Calculated properties

Formula & Space group & Case & Theory & Remark & Highest phonon wavenumber at q = 0 (without LO–TO splitting) [1/cm] \\
\hline
B1 Sc2 & R$\bar{3}$m & keeping the Y$_{2}$B lattice & PET-OMat-S (machine-learned potential) & doubtful: it relaxed to a cell whose proportions differ from the given one's by over 8%; without LO-TO splitting & 384 \\